Simulation summary

formula	symmetry	system	functional	remark	result
Pb3BiNiNb3O13	P1	temperature: 300	Boltzmann equation in r2SCAN	without scattering by spins	mean lattice thermal conductivity at 300 K by the Boltzmann equation in r2SCAN 1.05 W/(m K); lattice thermal conductivity in its worst direction at 300 K by the Boltzmann equation in r2SCAN 1.01 W/(m K); ratio of the best direction's lattice thermal conductivity to the worst's at 300 K by the Boltzmann equation in r2SCAN 1.08
Cu3TaTe4 (copper tantalum telluride)	P-43m	temperature: 300	Boltzmann equation in r2SCAN+rVV10	-	mean lattice thermal conductivity at 300 K by the Boltzmann equation in r2SCAN 5.05 W/(m K); lattice thermal conductivity in its worst direction at 300 K by the Boltzmann equation in r2SCAN 5.05 W/(m K); ratio of the best direction's lattice thermal conductivity to the worst's at 300 K by the Boltzmann equation in r2SCAN 1.00; mean width of the phonons, as a share of their frequency, at 300 K by the Boltzmann equation in r2SCAN 1.03 %; share of the lattice thermal conductivity that is tunnelling between modes at 300 K by the Boltzmann equation in r2SCAN 1.04 %
ScBeCF	R-3m	temperature: 300	Boltzmann equation in r2SCAN+rVV10	-	mean lattice thermal conductivity at 300 K by the Boltzmann equation in r2SCAN 19.13 W/(m K); lattice thermal conductivity in r2SCAN with dispersion forces at 300 K in the worst direction 4.15 W/(m K); ratio of the best direction's lattice thermal conductivity to the worst's at 300 K by the Boltzmann equation in r2SCAN 6.42; mean width of the phonons, as a share of their frequency, in r2SCAN with dispersion forces at 300 K 1.0 %; share of the lattice thermal conductivity that is tunnelling between modes at 300 K by the Boltzmann equation in r2SCAN 1.07 %
LiAgCdSnSe2S2	C2	temperature: 300	Boltzmann equation in r2SCAN	-	mean lattice thermal conductivity at 300 K by the Boltzmann equation in r2SCAN 1.69 W/(m K); lattice thermal conductivity in its worst direction at 300 K by the Boltzmann equation in r2SCAN 1.54 W/(m K); ratio of the best direction's lattice thermal conductivity to the worst's at 300 K by the Boltzmann equation in r2SCAN 1.23; mean width of the phonons, as a share of their frequency, in r2SCAN at 300 K 3.2 %; share of the lattice thermal conductivity that is tunnelling between modes at 300 K by the Boltzmann equation in r2SCAN 5.24 %
PtI2 (platinum(II) iodide)	Pnnm	temperature: 300	Boltzmann equation in r2SCAN+rVV10	relaxed again to an a axis 6% shorter than its try's	mean lattice thermal conductivity at 300 K by the Boltzmann equation in r2SCAN 2.11 W/(m K); lattice thermal conductivity in its worst direction at 300 K by the Boltzmann equation in r2SCAN 0.36 W/(m K); ratio of the best direction's lattice thermal conductivity to the worst's at 300 K by the Boltzmann equation in r2SCAN 15.74; mean width of the phonons, as a share of their frequency, at 300 K by the Boltzmann equation in r2SCAN 3.48 %; share of the lattice thermal conductivity that is tunnelling between modes at 300 K by the Boltzmann equation in r2SCAN 2.62 %
Sn2GeTe3	Cmc21	temperature: 300	Boltzmann equation in r2SCAN+rVV10	-	mean lattice thermal conductivity at 300 K by the Boltzmann equation in r2SCAN 1.08 W/(m K); lattice thermal conductivity in its worst direction at 300 K by the Boltzmann equation in r2SCAN 0.52 W/(m K); ratio of the best direction's lattice thermal conductivity to the worst's at 300 K by the Boltzmann equation in r2SCAN 3.02; mean width of the phonons, as a share of their frequency, at 300 K by the Boltzmann equation in r2SCAN 1.86 %; share of the lattice thermal conductivity that is tunnelling between modes at 300 K by the Boltzmann equation in r2SCAN 9.61 %
Sn2Se3 (tin sesquiselenide)	Pnma	temperature: 300	Boltzmann equation in r2SCAN+rVV10	-	mean lattice thermal conductivity at 300 K by the Boltzmann equation in r2SCAN 1.38 W/(m K); lattice thermal conductivity in its worst direction at 300 K by the Boltzmann equation in r2SCAN 0.48 W/(m K); ratio of the best direction's lattice thermal conductivity to the worst's at 300 K by the Boltzmann equation in r2SCAN 6.30; mean width of the phonons, as a share of their frequency, at 300 K by the Boltzmann equation in r2SCAN 2.41 %; share of the lattice thermal conductivity that is tunnelling between modes at 300 K by the Boltzmann equation in r2SCAN 10.39 %
Ba4In8Ge15	R3	temperature: 300	Boltzmann equation in r2SCAN+rVV10	-	mean lattice thermal conductivity at 300 K by the Boltzmann equation in r2SCAN 0.35 W/(m K); lattice thermal conductivity in its worst direction at 300 K by the Boltzmann equation in r2SCAN 0.34 W/(m K); ratio of the best direction's lattice thermal conductivity to the worst's at 300 K by the Boltzmann equation in r2SCAN 1.11; mean width of the phonons, as a share of their frequency, in r2SCAN with dispersion forces at 300 K 7.4 %; share of the lattice thermal conductivity that is tunnelling between modes in r2SCAN with dispersion forces at 300 K 60 %